DFT results

When one impact of a neutral 50 eV Ar atom on α-quartz SiO₂(0001), 9.7 geminal silanols/nm², after OH → Cl exchange of 9.7 per nm² (normal incidence at 0 K, aimed 0.1 Å off the highest Si, the path missing an Cl 1.5 Å above the top by 1.31 Å and a top-level Si by 0.10 Å, z measured downward from the host's highest atom, negative above it) is calculated with r²SCAN molecular dynamics (remark: one trajectory, not a mean), the depth of the projectile (at 0.8 fs) is -4.94 Å, the depth of the projectile (at 5 fs) is -4.29 Å, the depth of the projectile (at 9.2 fs) is -3.65 Å, the depth of the projectile (at 13.4 fs) is -3.01 Å, the depth of the projectile (at 17.8 fs) is -2.40 Å and the depth of the projectile (at 23.7 fs) is -1.73 Å.
We ran PBEsol on polar orthorhombic Hf₀.₅Zr₀.₅O₂ (space group Pca2_1) with 12.5% of the cations replaced by Sc and 6.25% by Mo (unstressed, one Hf₁₃Zr₁₃Sc₄Mo₂O₆₄ special quasi-random structure, single-domain, long axis labelled 1, positive 3 along the polarization relative to the fluorite parent phase) (remark: not checked against measurements) and found that its elastic constant C44 is 78 GPa, its elastic constant C55 is 72 GPa and its elastic constant C66 is 109 GPa.
When orthorhombic HfO₂ (Pca21, No. 29) with 6.25% of its cations replaced by Y, one (001) cation plane being filled before the adjacent one is started, and 1.56% of its O sites left vacant to balance the charge (σ = 0, Hf₃₀Y₂O₆₃ supercell) is calculated with HSE06 on r²SCAN+rVV10 geometries (remark: not checked against measurements), the computed band gap (counting any defect levels) is 4.82 eV.
We ran r²SCAN+rVV10 on the reaction Si-Si + HCl → Si-Cl + H-Si of one molecule with one Si-Si bond in SiOₓ glass (x = 1.5, simulated as Si₄₄O₆₆) (at one 2.3 Å bond picked for a low transition state, with the attacked Si bonded to 2 O and 2 Si, and the leaving Si to 3 O and 1 Si at angles of 107°, 108° and 116° to the bond, in the product) (remark: the glass is a bond-switching model) and found that its distance from the attacked Si to the leaving Si is 3.47 Å, its distance from the attacked Si to the molecule's Cl is 2.08 Å, its distance from the molecule's Cl to the transferred H is 2.63 Å and its distance from the leaving Si to the transferred H is 1.45 Å.
We ran rev-vdW-DF2 on the reaction Ru(EtCp)(dmpd)* + O* → Ru(CH3C(CH2)CHC(CH2)CH2)(EtCp)* + OH* on Ru(10-15) (dmpd: 2,4-dimethylpentadienyl) (remark: this method missed its lab check; the barrier may be far too high, as the path may not begin at the reactant's lowest pose) and found that its activation barrier from the separately adsorbed reactants is 1.71 eV.
When Hf(N(CH3)2)2Cp(NH) adsorbed on Hf/N-terminated HfN(100) is calculated with rev-vdW-DF2, the net Bader charge on the adsorbate is -1.08 e, the work function change on adsorption (one adsorbate per 1.54 nm²) is 0.10 eV and the highest harmonic wavenumber of the adsorbate is 3424 cm-1.
When the (465) surface of Ni (Fm-3m) (unreconstructed, vicinal to (111)) is calculated with RPBE on rescaled PBEsol geometries (remark: not checked against measurements), the work function is 4.63 eV. Measurements on Ni (Fm-3m) find a work function of 4.91 eV (mean of literature values).
We ran PBE0-D3(BJ) on r²SCAN+rVV10 geometries on the reaction Hf-O + NH3 → Hf-NH2 + H-O of one molecule with one Hf-O bond in non-crystalline HfAl₂O₅ (for a single typical 2 Å bond, target Hf 7-fold coordinated by O, leaving O attached to 1 Al and 2 Hf at 103° and 121° to the bond) (remark: barely checked against measurements; a learned potential made the glass; other bonds change too; probably about 0.2 eV too low, to judge by coupled cluster on molecules; the search is unsure in glasses with a metal; the attacked bond doesn't fully break) and found that its transition-state energy (relative to the free gas and the empty glass) is 2.28 eV and its activation barrier (from the molecule's lowest state beside the bond) is 1.67 eV.
We ran B3LYP-D4/C-PCM with 12 explicit outer waters on [Hg(NH₂OH)₂(H₂O)₂]²⁺ in aqueous solution (square planar, singlet, ligand bound by 2 amine N, protonated at O on N ×2; ligand, in any protonation state: hydroxylamine) and found that its mean bond length from Hg to the ligand's amine N is 2.126 Å, its mean bond length from Hg to water is 2.776 Å, its number of hydrogen bonds donated to the outer waters is 10 and its number of hydrogen bonds accepted from the outer waters is 5.
We ran RPBE//rev-vdW-DF2 on Al(N(CH3)2)2F adsorbed on Al/Ru-terminated RuAl(110) (remark: the same calculation in rev-vdW-DF2 missed its lab check on binding energies) and found that its harmonic free energy of adsorption at 10 Pa (200 °C) is 0.37 eV, its harmonic free energy of adsorption at 10 Pa (300 °C) is 0.68 eV and its harmonic free energy of adsorption at 10 Pa (400 °C) is 1.00 eV.
We ran PBE0-D3(BJ)/SMD//B3LYP-D4 with no outer waters on the aqueous conversion of [Sn(H3SiO4)(OH)(H2O)2] (seesaw, singlet, ligand bound by 1 O, protonated at O ×3) to [Sn(H3SiO4)(OH)(H2O)] (trigonal pyramidal, singlet, ligand bound by 1 O, protonated at O ×3) (balanced by liquid water; ligand, in any protonation state: silicate) (remark: not checked against measurements) and found that its standard Gibbs energy change at 25 °C is -8.1 kJ/mol.
We ran optB88-vdW//rev-vdW-DF2 on the reaction Mo((CH3)3CN)2(N(CH3)2)2(g) + 3 SiH2I2(g) → MoSi2(s) + 2 (CH3)3CNH2(g) + 2 CH3NCH2(g) + SiI2(g) + 4 HI(g) (remark: this method missed its lab check, putting depositions too far uphill) and found that its electronic reaction energy is 3.77 eV, its reaction free energy with each gas at 1 bar (200 °C) is 0.33 eV, its reaction free energy with each gas at 1 bar (300 °C) is -0.35 eV and its reaction free energy with each gas at 1 bar (400 °C) is -1.03 eV.
We ran transition-state theory on PBEsol with r²SCAN+rVV10's prefactor on an isolated Ni adatom at the A-type step (square microfacet) of Re(0001) (remark: the same calculation in r2SCAN+rVV10 missed its lab check on barriers; the prefactor is assumed, and may be tenfold off) and found that its rate per path of descending the step by exchange (25 °C) is 1.1 s⁻¹, its rate per path of descending the step by exchange (100 °C) is 360 s⁻¹, its rate per path of descending the step by exchange (250 °C) is 280000 s⁻¹ and its rate per path of descending the step by exchange (400 °C) is 1.1e+07 s⁻¹.
When the reaction SiH3Cl(g) → SiH2Cl* + H* (dissociative adsorption; SiH2Cl goes to the Ge rest atom and H to the Ge adatom) at an adatom and the nearest rest atom (bare Ge and bare Ge) on clean Ge(111)-2×2 with adatoms (1.66 nm² cell) is calculated with r²SCAN+rVV10, the Si-Ge distance at the transition state (a bond that the reaction forms) is 2.49 Å, the H-Ge distance at the transition state (a bond that the reaction forms) is 1.82 Å, the Si-H distance at the transition state (a bond that the reaction breaks) is 1.66 Å and the lower bound on the transition state's imaginary frequency is 81 cm-1.
We ran PBEsol ΔSCF on r²SCAN+rVV10 geometries on a surface N atom (bonded to Si, and to C of the adsorbate; 1.3 Å above the adsorbate-free surface's top heavy atom) beside reacted CF4 (split into CF2 (on N) and 2 × F (on Si)) on bare β-Si3N4(0001) (coverage 0.67 per nm²) (remark: its lab check passed, but had no case like this; the surface is metastable, as it has a lower form; other products may be lower) and found that its core-level N 1s binding energy (from the vacuum level of the adsorbate-free surface, calibrated to one measured line) is 404.24 eV and its core-level N 1s binding-energy shift (relative to the substrate's own line) is 1.42 eV.
When an N atom (bonded to 2 C and Hf) of intact adsorbed Hf(NMe2)4 on unterminated 4H-SiC(112̄0) surface (θ = 0.93 nm⁻²) is calculated with HSE06 ΔSCF on r²SCAN+rVV10 geometries (remark: its lab check passed, but had no case like this; partly dissociated, with a bond stretched by over 18%), the core-level N 1s binding energy (from the vacuum level of the adsorbate-free surface, calibrated to one measured line) is 404.47 eV.
When a Si atom (bonded to 3 O at 1.62 to 1.64 Å and 1 Si at 2.39 Å; 1.7 Å from the defect's centre; 4.3 Å into the amorphous SiO2 from the interface at the N face (000-1) of GaN) at an O vacancy (charge 0; 2.7 Å into the amorphous SiO2 from the interface at the N face (000-1) of GaN) in a stack of polar-oriented GaN with SiO₂ overlayers is calculated with r²SCAN ΔSCF on HSE06 geometries (remark: atoms' shifts narrowly missed their lab check; one small model of the interface; the frozen core made Si's shifts 12% too large in test molecules), the core-level Si 2p binding-energy shift (relative to the mean line inside the amorphous SiO2 without the defect) is -0.78 eV.
We ran r²SCAN with semicore states on an O atom (bonded to 1 In and 3 Zn at 1.97 to 2.24 Å) in amorphous In-Ga-Zn oxide (In:Ga:Zn = 5:1:3) (defect-free, quenched sample 5) (remark: such values missed their lab check; a learned potential made the glass) and found that its quadrupole coupling C_Q of ¹⁷O is 2.77 MHz.
We ran ωB97M-V/C-PCM//B3LYP-D4 on the aqueous cleavage of the Si-O bond of SiH2(GeH3)-OH (a cluster model of SiGe) by HF with H3O⁺ (3 further explicit waters, etchant at 1 mol/L, its parts already together, associative path) (remark: this method missed its lab check; the change with temperature is unreliable) and found that its log10 of the Eyring rate per bond in s⁻¹ (80 °C, 1 mol/L of preassociated etchant) is 3.5.
We ran HSE06 on a Si dangling bond with three N back-bonds and added CH₃ near the Si₃N₄ interface on the polar faces of GaN (1.0 Å from the N-face GaN (0001̄) interface (interface 2) into the amorphous Si₃N₄) (remark: one site in one model; shallow levels aren't counted; a lower structure may be missing) and found that its stable charge across the gap of GaN is 0.00 e.
When an O atom (bonded to 3 In; 2.61 Å from the defect) at an O vacancy with one H 4.1 Å away (charge -1; as H on metal; the missing O was bonded to 1 In and 2 Ga; the metals nearest to the vacant site are In at 1.6 Å, In at 1.6 Å, In at 2.9 Å, In at 3.2 Å and Ga at 3.5 Å) in amorphous InGaO_x (In/Ga = 2/1) is calculated with LAK on r²SCAN geometries (remark: such values missed their lab check; a learned potential made the glass; metals trap two of the electrons, and in HSE06 such forms are almost never as stable as charge +1), the quadrupole coupling C_Q of ¹⁷O is 3.82 MHz.
When an O atom (in CO2; bonded to C) of reacted CO2 (inserted into a surface Si-Si bond) on Si(100)-2×1 surface saturated with H–Si–Si–NH₂ dimers, all oriented the same way within a row (θ = 0.85 nm⁻²) is calculated with HSE06 ΔSCF on r²SCAN+rVV10 geometries (remark: other products may be lower; less sure, as electrons probably drifted into a level that the hole pulls down), the core-level O 1s binding energy (from the vacuum level of the adsorbate-free surface, calibrated to one measured line) is 535.28 eV.
When a Cl atom (bonded to Al of the surface) of intact adsorbed SiH3Cl on clean α-Al₂O₃(0001) (θ = 0.73 nm⁻²) is calculated with HSE06 ΔSCF on r²SCAN+rVV10 geometries (remark: its lab check passed, but had no case like this; partly dissociated, with a bond stretched by over 18%; at best metastable, as a reacted form is lower; a bond of the surface opens), the core-level Cl 2p3/2 binding energy (from the vacuum level of the adsorbate-free surface, calibrated to one measured line) is 204.40 eV.
When Sr on Hf's site next to Y on Hf's site in HfZrO4 (Pc) (polar orthorhombic phase, Hf and Zr in alternate (001) planes, charge -1, atom: Sr with 8 O at 2.33 to 3.00 Å, part of the defect) is calculated with r²SCAN ΔSCF (remark: such values missed their lab check, which had only other elements), the core-level Sr 3d binding-energy shift (relative to Sr on Hf's site at charge -2) is 1.10 eV, the initial-state part of the Sr 3d shift (relative to Sr on Hf's site at charge -2) is 1.09 eV and the final-state (screening) part of the Sr 3d shift (relative to Sr on Hf's site at charge -2) is 0.01 eV.